Computed values

Crystal & Space group & Theory & Remark & Result \\
\hline
garnet-type Y$_2$Sr$_3$Ge$_3$O$_{12}$ & - & r²SCAN shifted to the HSE06 gap & - & refractive index in the long-wavelength limit 1.78; electronic dielectric constant 3.18; real refractive index (589 nm) 1.81; Abbe value 51; direct-transition absorption onset at α = 1 × 10⁴ cm⁻¹ 5.26 eV; calculated optical absorption onset relative to E$_g$ 0.21 eV \\
PdNi$_3$Ti$_2$HfAs$_4$ & Pm & DFT-r2SCAN & - & average Bader volume of Hf 13.3 Å3; average Bader volume of Ti 10.2 Å3; average Bader volume of Ni 12.8 Å3; average Bader volume of Pd 17.7 Å3; average Bader volume of As 20.0 Å3 \\
C₁₂H₈AgN₂O₄ & P2₁/c & r²SCAN+rVV10 & - & intralayer electron effective mass 22 m₀; electron density-of-states effective mass 17 m₀; effective density of states in the conduction band at 300 K 1.7e+21 cm⁻³; energy of the next same-spin conduction band above the lowest conduction band 1.39 eV; effective mass (holes) 19 m₀; in-plane hole effective mass 13 m₀ \\
TiPtCu & Cmcm & DFT-r2SCAN & - & electric field gradient V$_{zz}$ at Ti 3.14 ×10²¹ V/m²; η of the EFG at Ti 0.10; magnitude of the Ti quadrupole coupling constant 18.8 MHz; Ti NQR frequency ν$_{NQR}$ (highest line) 4.02 MHz; electric field gradient V$_{zz}$ at Cu -1.08 ×10²¹ V/m²; η of the EFG at Cu 0.53 \\
LaMoO4F & C2/m & r²SCAN shifted to the HSE06 gap & - & refractive index in the long-wavelength limit 1.81; electronic dielectric constant 3.26; real refractive index (589 nm) 1.84; long-wavelength Δn 0.078; birefringence Δn at 589 nm 0.084; Abbe value 32 \\
Al$_5$Cu$_3$Ba$_2$ & Ibam & DFT-r2SCAN & - & ω$_p$ 3.56 eV; Fermi-surface rms average of v$_F$ 4.31 ×10⁵ m/s; λ × ρ$_0$ 18.1 ×10⁻¹⁶ Ω m²; minimum plasma frequency 2.99 eV; maximum plasma frequency 3.85 eV; product of bulk resistivity and mean free path (ρ$_{0λ}$) along the optimal axis 15.9 ×10⁻¹⁶ Ω m² \\
Au$_2$Sr$_5$Ge$_2$ & Cmce & DFT-r2SCAN & - & electronic density of states N(E$_F$) with SO coupling 0.61 per eV per atom \\
In$_2$Zn$_9$La & R$\bar{3}$m & DFT-r2SCAN & - & ΔE$_f$ -0.14 eV/atom \\
Ga$_3$ZnBa & I4mm & DFT-r2SCAN & - & ΔE$_f$ -0.45 eV/atom \\
In$_2$AgCa & Cmcm & DFT-r2SCAN & - & stiffness coefficient c$_{44}$ 38.0 GPa; stiffness coefficient c$_{55}$ 45.1 GPa; stiffness coefficient c$_{66}$ 19.2 GPa \\
Al$_3$Ir$_2$CoZr$_3$ & P$\bar{6}$2m & DFT-r2SCAN & - & stiffness coefficient c$_{11}$ 250 GPa; stiffness coefficient c$_{12}$ 107 GPa; stiffness coefficient c$_{13}$ 149 GPa; stiffness coefficient c$_{33}$ 189 GPa; stiffness coefficient c$_{44}$ 97.4 GPa \\
Ac$_3$LaN$_4$ & Cmmm & DFT-r2SCAN & - & L* value 53; a* (CIELAB colour) 1; CIELAB b* 1; colour coordinate C* (CIELAB) 1 \\
NpPb$_2$LiTe$_4$ & P2/m & r²SCAN+rVV10 & - & unsigned on-site spin magnetic moment (Np, w/ SOC) 3.68 μ_B; net spin magnetisation including spin-orbit coupling 3.87 μB per formula unit \\
Zn$_4$Pt$_3$PdCa$_2$ & P$\bar{4}$m2 & DFT-r2SCAN & - & density of states at the Fermi energy 0.32 per eV per atom \\
CsPuAs$_2$O$_8$ & P$\bar{3}$ & r²SCAN+U & - & average Bader volume of Cs 38.6 Å3; average Bader volume of Pu 14.8 Å3; average Bader volume of As 8.3 Å3; average Bader volume of O 17.8 Å3 \\
Ga$_2$Zn$_7$Ag$_2$ & C2/m & DFT-r2SCAN & - & volume-normalised absorption cross-section of a small spherical particle in water over 400–700 nm 7.8 μm²/μm³; volume-normalised absorption cross-section of a small spherical particle in water over 700–1350 nm 2.3 μm²/μm³ \\
ZnMg$_4$La & P$\bar{6}$2m & DFT-r2SCAN & - & product of resistivity and electron mean free path along the least favourable axis 58.4 ×10⁻¹⁶ Ω m² \\
FeS$_2$C$_2$N$_2$ & C2/m & r²SCAN+rVV10 shifted to the HSE06 gap & - & refractive index in the long-wavelength limit 2.10; electronic dielectric constant 4.39; real refractive index (589 nm) 2.19; long-wavelength Δn 0.747; birefringence Δn at 589 nm 0.858; Abbe value 14 \\
Y$_3$CTe$_2$ & Immm & r²SCAN+rVV10 & - & ε$_1$ at 633 nm 12; imaginary relative permittivity (2nk) at 633 nm 4.2 \\
ScTl$_2$F$_5$ & C2/c & DFT-HSE06 & - & calculated minimum direct energy gap 5.18 eV; calculated fundamental gap including spin–orbit effects 4.86 eV; calculated direct band gap with SOC 5.02 eV \\
ZnLa$_3$O & Cmcm & r²SCAN+rVV10 & metallic, and in good metals electrons carry most of the heat & Pugh ratio (K/G) 2.19; longitudinal elastic wave velocity (v$_l$) 3.73 km/s; v$_t$ 1.99 km/s; v$_m$ 2.22 km/s; Debye temperature (Θ$_D$) 227 K; minimum lattice thermal conductivity κ$_{min}$ 0.51 W/m-K \\
CsTbS2 & R-3m & r²SCAN+rVV10 & - & valence-band separation E$_{v1}$ − E$_{v2}$ 0.00 eV \\
PtRb$_2$Se$_2$ & Immm & r²SCAN+rVV10 & - & a-axis hole effective mass 0.82 m₀; m$_h$* (∥ b) 1.2 m₀; hole effective mass along c 11 m₀ \\
Mn$_2$SiF$_8$ & C2/m & r²SCAN+U shifted to the HSE06 gap & - & direct-transition absorption onset at α = 1 × 10⁴ cm⁻¹ 7.18 eV; calculated optical absorption onset relative to E$_g$ 1.08 eV; direct-transition absorption onset at α = 10 × 10⁴ cm⁻¹ 8.17 eV; α at 589 nm (direct transitions only) 0.00 per μm; ideal solar cell efficiency for a 0.5 μm thick absorber with direct absorption only 0.0 % \\